First-principles data

Crystal; Symmetry; System; Theory; Remark; Total magnetic moment per cell [μ_B]; Maximum local spin moment [μ_B]
half-Heusler NbIrGe; F-43m; neutral Ge vacancy, 48-atom cell; GAM; doubtful: the moment doesn't fit the electron count, so bands are partly filled on this k-mesh; 1.835; 0.136
ilmenite-type VCuO3; R-3; Ti_Cu center, site fraction 1/8; r2SCAN; -; 3; 0.786
BiSF; P63mc; neutral F vacancy, 24-atom cell; SCAN+rVV10; doubtful; 0.111; 0.023
trigonal Sn2MnBa3O9; P-3m1; Bi_Sn center, site fraction 1/4; PBEsol+U; -; 6.922; 3.372